Computed values

We ran MACE-MPA-0 (machine-learned potential) on O_i^{0} in ScInN2 in P3m1 (36-atom cell, from the pure elements) and found that its defect formation enthalpy ΔHf is 0.13 eV.
We ran r2SCAN+D3(BJ) on V_Nb^{0} in NbMoS2Se2 in P3m1 (24-atom cell, from the pure elements) and found that its defect formation enthalpy ΔHf is 4.92 eV.
When N_i^{0} in MgGeN2 in R3m (28-atom cell, from the pure elements) is calculated with PET-OMat-S (machine-learned potential), the defect formation enthalpy ΔHf is 2.74 eV.
We ran DFT-PBE on a neutral W-on-Nb antisite in NbWS4 in P-6m2 (24-atom cell, from the pure elements) (remark: doubtful: it includes the strain energy of another functional's geometry) and found that its defect formation enthalpy ΔHf is 0.40 eV.